{"compound": "cubic indium(III) phosphide", "space_group": "No. 216", "system": "magnesium atom occupying an indium lattice site paired with a phosphorus-on-indium antisite, charge +1, Cs symmetry, local vibrational mode: the 6th highest of 12 found about its light atoms, mostly of atoms other than the defect's P and Mg, in a phonon gap", "method": "r²SCAN", "remark": "its lab check passed, but had no case like this; further local modes may be missing", "change in harmonic vibrational wavenumber when magnesium-26 replaces magnesium-24 in the defect center [1/cm]": -0.8}
{"compound": "(0001)-oriented wurtzite Al0.67Sc0.33N sandwiched between bottom Pt(111) and top Au(111) in short circuit", "system": "8 cation planes thick, ordered alloy with zigzag chains of the rarer cation, fcc Pt and fcc Au strained to fit the film, abrupt single-domain model, polarized toward the top interface", "method": "TASK on r2SCAN+rVV10 geometries", "remark": "the same calculation in HSE06 missed its lab check", "electron barrier height for polarization directed away from the interface [eV]": 2.24, "electron injection barrier at the electrode to which the polarization points [eV]": 1.84, "Φ_p (P pointing away from the interface) [eV]": 1.58, "E_F − E_V at the interface that the polarisation points towards [eV]": 1.98}
{"compound": "TiN/o-HfO2/TiN stack in short circuit ((001)-oriented Pca2_1 film, Ti-terminated (111) electrodes)", "system": "8 cation planes thick, rock-salt TiN strained to fit the film, abrupt single-domain model, polarization counted from cubic fluorite, with 1/2 O added and 1/2 H added for each outermost cation at its top interface, polarized toward the top interface", "method": "LDA on r2SCAN+rVV10 geometries", "remark": "the same calculation in HSE06 missed its lab check", "electron barrier height for polarization directed away from the interface [eV]": 0.87, "electron injection barrier at the electrode to which the polarization points [eV]": 0.98, "Φ_p (P pointing away from the interface) [eV]": 3.44, "E_F − E_V at the interface that the polarisation points towards [eV]": 3.33}
{"compound": "titanium mononitride (TiN)", "space_group": "No. 225", "system": "ordered alloy with fluorine at a site fraction x = 1/8 on the nitrogen sublattice, neutral Ti8N7F cell of symmetry Fm-3m, in tension along [100], other stresses relaxed", "method": "RPBE", "true stress in tension at 1% strain [GPa]": 3.79, "true stress in tension at 2.5% strain [GPa]": 8.66, "true stress in tension at 5% strain [GPa]": 14.9, "true stress in tension at 7.5% strain [GPa]": 19.1, "true stress in tension at 10% strain [GPa]": 21.1, "true stress in tension at 12.5% strain [GPa]": 21.3}
{"compound": "pristine Rh(111)", "system": "band of the C-H stretch of CH3 bonded to C (the lower in wavenumber of 2 such; one mode per cell) at the reacting site before the step Et* + H* → C2H6 (earlier: C2H6 dissociates at a bond to H), supercell cross-section 1.0 nm²", "method": "rev-vdW-DF2", "average length of the stretching bonds [Å]": 1.122}
{"compound": "CH3C(CH)NCHCH* dissociation to CH3CCH* and CHCHN* on the mixed Ni/Si termination of NiSi(010) (b < a < c setting)", "method": "harmonic transition-state theory on optB88-vdW//rev-vdW-DF2", "remark": "the same calculation in rev-vdW-DF2 missed its lab check on barriers", "log10 of the rate constant of the forward reaction in s⁻¹ at 200 °C": 0.6, "log10 of the rate constant of the forward reaction in s⁻¹ at 300 °C": 2.7, "log10 of the rate constant of the forward reaction in s⁻¹ at 400 °C": 4.2, "log10 of the reverse reaction rate per site in s⁻¹ at unit coverages and 300 °C": 1.5}
{"compound": "tungsten disulphide (WS2)", "system": "primary knock-on tungsten atom, 2H polytype, coordinated by 6 S, 150-atom supercell, T = 0 K, r2SCAN+rVV10 lattice parameters, recoil direction about 3° from [-1010] and 38° from the direction to a bonded neighbor, impact parameter 1.5 Å with the S atom 1.9 Å ahead, single trajectory at a recoil energy of 32.6 eV", "method": "r2SCAN molecular dynamics", "remark": "may be off, as a trajectory didn't conserve energy well", "recoil atom displacement after 1060.04 fs [Å]": 3.39}
{"compound": "rhombohedral LAO", "space_group": "No. 167", "system": "calcium atom occupying a lanthanum lattice site paired with a missing oxygen atom, ground-state structure at each charge state q", "method": "r²SCAN", "remark": "rough, as the host's stress is far from linear; the pair may not be bound; not checked against measurements", "relaxation volume for q = -1, E_F at the VBM [Å3]": -3.4, "trace of the relaxation volume tensor for q = -1, E_F at the CBM [Å3]": -2.5, "strain derivative of the defect formation energy, dE_f/dε, for biaxial tension in the (001) plane, q = -1, E_F at the VBM [meV/%]": 81, "dE_f/dε for uniaxial stress ∥ [100] (ε > 0 in tension, q = -1, E_F = E_VBM, min. over orientations) [meV/%]": -29, "max ∂E_form/∂ε for [100] uniaxial stress, tension positive, maximum taken over orientations, charge state q = -1, ε_F = VBM [meV/%]": 42}
{"compound": "wurtzite aluminum nitride", "space_group": "No. 186", "system": "beryllium atom occupying an aluminum lattice site paired with a magnesium atom occupying an aluminum lattice site, charge 0, spin 1, about C1 symmetry, nucleus: Al with 4 N at 1.87 to 1.90 Å, 1.88 Å from the atom with the most spin", "method": "PBEsol on HSE06 geometries", "remark": "the isotropic part lacks core polarization", "²⁷Al Fermi contact coupling A_iso [MHz]": -11.0, "²⁷Al anisotropic hyperfine constant b (A∥ = a + 2b) [MHz]": 0.43}
{"compound": "polar orthorhombic ZrO2 (space group Pca2_1) with 3.12% of the cations replaced by Sc and 1.56% of the anions replaced by Cl", "system": "no applied stress, one quasirandom Zr31ScO63Cl supercell, single-domain homogeneous reversal by way of the T phase (P4_2/nmc)", "method": "r²SCAN", "remark": "not checked against measurements", "activation barrier for ferroelectric switching [meV per formula unit]": 51.8, "ΔE between final and initial polarization states, E_final − E_initial, with dopants kept on their original sites [meV per formula unit]": 9.2, "c-axis spontaneous polarization, half the polarization change on switching [μC/cm2]": 50.8}
{"compound": "reaction OH* → H* + O* on Ru/Si-terminated CsCl-type RuSi(110) precovered with 12.3 Si per nm²", "system": "cell cross-section 0.97 nm^2", "method": "rev-vdW-DF2", "remark": "not checked against measurements", "energy change of the surface reaction, each species adsorbed on its own [eV]": -1.17}
{"compound": "rutile GeO2", "space_group": "P42/mnm", "system": "Sb on Ge's site next to a vacancy of Ge, charge -3", "method": "r²SCAN", "mean Bader charge on 2 O atoms at 1.4 Å from the defect centre [e]": -1.24, "mean Bader charge on 2 O atoms at 2.4 Å from the defect centre [e]": -1.20, "mean Bader charge on 2 O atoms at 2.5 Å from the defect centre [e]": -1.31, "mean Bader charge on 2 O atoms at 3.1 Å from the defect centre [e]": -1.27, "atoms-in-molecules (AIM) charge of one germanium atom 3.1 Å from the defect's center [e]": 2.58, "mean Bader charge on 2 O atoms at 3.2 Å from the defect centre [e]": -1.30}
{"compound": "slab model of the monoclinic ZrO2 (111) surface (P21/c, free-standing, 6 cation layers)", "system": "bare, 1 Si_Zr per 49 Å² cell, dopants in the middle layers", "method": "r2SCAN+rVV10", "remark": "not checked against measurements", "E_sol (α-cristobalite in, m-ZrO2 out) [eV per Si]": 2.079, "absolute value of the change in the vacuum potential jump on dopant incorporation [eV]": 0.42}
{"compound": "F⁻ cleavage of Si-C in SiF3-CF3(aq), a cluster model of a low-κ film as made or after plasma", "system": "3 added explicit waters, c(etchant) = 1 mol/L, along the associative path", "method": "ωB97M-V/C-PCM//B3LYP-D4", "remark": "this method missed its lab check", "G_rel of the 1st intermediate (adduct, T = 25 °C, referenced to separated reactants) [kJ/mol]": -87.4, "Gibbs free energy change ΔG on going from the separated reactants to the second TS (Si–O bond formation) at 25 °C [kJ/mol]": -77.5, "Gibbs energy ΔG of the 2nd intermediate (addition complex) relative to the infinitely separated reactants at 25 °C [kJ/mol]": -103.9, "G_rel(TS3) referenced to separated reactants, Si-C bond cleavage plus H transfer, 25 °C [kJ/mol]": 10.4, "Gibbs energy ΔG of the post-reactive complex relative to the reactants at infinite separation (25 °C) [kJ/mol]": -184.1}
{"compound": "titanium monosilicide (TiSi)", "space_group": "No. 62", "system": "antisite mixing between the sublattices, LRO parameter S = 0.90 (S = 1 ordered, S = 0 random), ferromagnetic starting moments, static lattice, direction-averaged, two-current model with spin channels in parallel", "method": "PBEsol + Kubo-Greenwood", "remark": "not checked against measurements; spin mixing could raise it; may be somewhat high, as the method gives the perfect crystal a resistivity too; the host has few or slow carriers, so it may be off severalfold; relaxed without spin", "residual resistivity ρ_0 [μΩ cm]": 167}
{"compound": "Al–Cl bond scission on Al-terminated Ni2Al3(10-11) (*Al(N(CH3)2)Cl2 → *Al(N(CH3)2)Cl + *Cl)", "method": "rev-vdW-DF2", "remark": "this method puts whole depositions too far uphill", "energy change of the surface reaction, each species adsorbed on its own [eV]": 0.04}
{"compound": "a-GaZnO (Ga:Zn = 2:1)", "system": "O atom (bonded to 1 Ga and 2 Zn; 3.35 Å from the defect) at interstitial H (charge +1; as a hydroxyl; nearest metals Ga at 2.4 Å, Zn at 2.5 Å, Ga at 2.6 Å, Ga at 3.0 Å and Ga at 3.1 Å)", "method": "r²SCAN", "remark": "such values missed their lab check; a learned potential made the glass; the sign means little, as η is near 1", "NQCC C_Q for ¹⁷O [MHz]": 4.89, "η (EFG)": 0.97}
{"compound": "Ge monovacancy near the interface between GeO2 and Ge(001)", "system": "0.9 Å into the Ge from interface 1, at a site bonded to 2 Ge + 2 O, Fermi level at the VBM of Ge, against Ge", "method": "r²SCAN", "remark": "one site in one model; the defect moves or rebonds away from this site; not converged with the cell's size; not checked against measurements", "formation energy for a defect charge of -4 [eV]": 3.28}
{"compound": "WOF4 on Si-terminated tetragonal WSi2(112) with 18.5 preadsorbed W atoms per nm²", "system": "cell cross-section 1.24 nm^2", "method": "optB88-vdW//rev-vdW-DF2", "remark": "the same calculation in rev-vdW-DF2 missed its lab check on clean surfaces; an adsorbed state may be short-lived; it may split as it lands; the layer is metastable; it binds differently on the clean surface", "adsorption energy difference from the bare surface (positive if weaker) [eV]": -4.79}
{"compound": "reconstructed, initially clean β-Si3N4(0001) surface with 9.3 adsorbed Cl atoms per nm²", "system": "1.50 nm^2 surface supercell", "method": "r2SCAN+rVV10", "remark": "a rebuilt layer, which a real surface needn't reach; from a provisional projection", "initial-state average ICOHP of the back bonds to N left unbroken, for surface Si that gains 1 added Cl neighbours [eV]": -8.03, "final-state average ICOHP of the unbroken back bonds to N of surface Si atoms having 1 added Cl neighbors [eV]": -7.80}
{"compound": "the aqueous cleavage of the Si-O bond of Si(OH)3-OH by water (helped by NH3)", "system": "3 further explicit waters, etchant at 1 mol/L, associative path", "method": "ωB97M-V/SMD//B3LYP-D4", "remark": "this method missed its lab check", "third-intermediate (adduct) electronic energy relative to the reactants at infinite separation [kJ/mol]": -16.3, "electronic energy of the fourth transition structure (breaking of the Si–O bond) measured from the reactants at infinite separation [kJ/mol]": -2.7, "electronic energy ΔE of the product complex referenced to the free reactants [kJ/mol]": -47.0}
{"compound": "an In dangling bond (backed by two As and two O) near the interface of Al2O3 on In-terminated InAs(001)", "system": "1.0 Å into the InAs from interface 1, the upper cation-terminated (001) face of InAs against Al2O3, total charge 0, reaction: In• + H2O → In-OH + H", "method": "r2SCAN+rVV10", "remark": "one path at one site in one model; the released atom ends up bonded, not free; the climb out of an intermediate well exceeds this barrier; more than one step, with one saddle converged; not checked against measurements", "reverse reaction barrier [eV]": 0.04}
{"compound": "aqueous cleavage of the Si-O bond of Si(OSiH3)2(O⁻)-OSiH3 (a cluster model of SiO2 in an alkali) by HF with H3O⁺", "system": "extra explicit H2O: 3, etchant: 1 mol/L, preassociated, mechanism: associative", "method": "LC-ωPBE-D3(BJ)/SMD//B3LYP-D4", "remark": "this method missed its lab check", "ΔG‡ at 25 °C (maximum rise in G from the reactants or any prior minimum) [kJ/mol]": 44.9, "log10 of the pseudo-first-order Eyring rate constant per bond in s⁻¹ at 25 °C and 1 mol/L preassociated etchant": 4.9}
{"compound": "indium adatom on aluminum (100)", "method": "transition-state theory on PBEsol with r2SCAN+rVV10's prefactor", "remark": "the same calculation in r2SCAN+rVV10 missed its lab check on barriers; the prefactor is assumed, and may be tenfold off", "adatom-surface atom exchange rate per path at 25 °C [s⁻¹]": 45000, "adatom-surface atom exchange rate per path at 100 °C [s⁻¹]": 1.5e+06, "adatom-surface atom exchange rate per path at 250 °C [s⁻¹]": 8.4e+07, "adatom-surface atom exchange rate per path at 400 °C [s⁻¹]": 7.8e+08}
{"compound": "SiHI2 on Si-terminated tetragonal MoSi2(112) with 6.5 preadsorbed Br atoms per nm²", "system": "cell cross-section 1.24 nm^2", "method": "RPBE//rev-vdW-DF2", "remark": "the same calculation in rev-vdW-DF2 missed its lab check on clean surfaces; the surface itself rearranges; the layer rearranges into a higher form than its reference, and a lower one may exist; the layer has a lower arrangement that the search missed", "formation energy relative to HI(g), SiH4(g) and H2(g) [eV]": 0.16}
{"compound": "bare Ni(111)", "system": "ordered monolayer of the carboxylic acid C12H25NO2 (R-COOH → RCOO* + ½ H2, R = 11-aminoundecyl), 4.81 molecules per nm², 1 per cell", "method": "rev-vdW-DF2", "remark": "not checked against measurements; uncertain by about 0.2 μB", "adsorption-induced change in the spin magnetic moment of the ferromagnetic slab [μB per molecule]": 0.2}
{"compound": "WF6 on the clean SrO-terminated tetragonal SrTiO3(001) surface", "system": "0.83 intact molecules per nm²", "method": "r2SCAN+rVV10", "remark": "not checked against measurements; the real surface's reconstruction is left out", "E_ads (negative for stable adsorption) [eV]": -4.57}
{"compound": "CdTe:I (F-43m, N_I = 4.5×10²⁰ cm⁻³, 3.12% of Te sites)", "system": "neutral dopants in a periodic supercell, lattice constants fixed at the undoped r2SCAN+rVV10 values, without SOC", "method": "HSE06 on r2SCAN geometries", "remark": "not checked against measurements", "band velocity at the Fermi surface normalized to the undoped band's (corrected for the dopant array's band folding)": 1, "band-unfolding weight on the Fermi surface [%]": 98, "I contribution to the band at the Fermi level [%]": 1.7, "host band weight on the substitution site before doping (at the Fermi surface) [%]": 1.7}
{"compound": "regular Si atom (as a self-trapping site) near the interface of amorphous HfO2 on amorphous SiO2", "system": "2.9 Å deep in the a-SiO2 layer measured from interface 1, bonded to 4 O", "method": "HSE", "remark": "one site in one model", "spin-only total magnetic moment of the supercell, charge state 0 [μB]": 0.00}
{"compound": "SiH3N(CH3)2 adsorbate on CoSi2(111) (Si termination) precovered with diisopropyl-diazabutadiene at 0.7 nm⁻²", "system": "1.49 nm² cell, iPr-dad: 1,4-diisopropyl-1,4-diazabutadiene", "method": "r2SCAN+rVV10//rev-vdW-DF2", "remark": "the same calculation in rev-vdW-DF2 missed its lab check on clean surfaces; it may split as it lands", "adsorption energy (negative values indicate binding) [eV]": -1.05}
{"compound": "a-In–Ga–Zn–O with cation ratio In:Ga:Zn = 2:3:1", "system": "Zn atom (bonded to 4 O at 1.91 to 1.97 Å), sample 7, generated by quenching, no defect introduced", "method": "LAK on r2SCAN geometries", "remark": "such values missed their lab check; a learned potential made the glass; the sign means little, as η is near 1", "⁶⁷Zn quadrupolar coupling constant C_Q [MHz]": 15.8}
{"compound": "AlSb", "space_group": "F-43m", "system": "Si on Sb's site at the Sb core of the 30° Shockley partial, Burgers vector 1/6⟨112⟩, line along ⟨110⟩, glide plane (111), core structure: glide set, with its core atoms paired along the line, one defect per 17.5 Å of line", "method": "r²SCAN", "remark": "this method missed its lab check in Si; includes the potential of a charged line, which depends on the cell", "binding energy to the dislocation (positive = attractive) at a Fermi level 0.14 eV above the VBM [eV]": 0.37, "binding energy to the dislocation (positive = attractive) at a Fermi level 0.78 eV above the VBM [eV]": 0.37}